Simulation summary

GGA-PBEsol gives K3CsSe5S in P1 an average distance from S to the nearest atom of 2.251 Å.
GGA-PBEsol predicts that NiCoFe(010) surface in Imm2 (thickness t = 3.5 Å) has a work function Φ of 4.8 eV.
GGA-PBEsol gives Li2CP2 in Fmmm an atomic volume of 24 A^3/atom.
MACE-MPA-0 (machine-learned potential) predicts that a neutral Te-site vacancy (next to 4 Zn) in Zn5CdS3Te3 in P3m1 (36-atom cell, chemical potentials of the pure elements) has a formation enthalpy of 3.1 eV.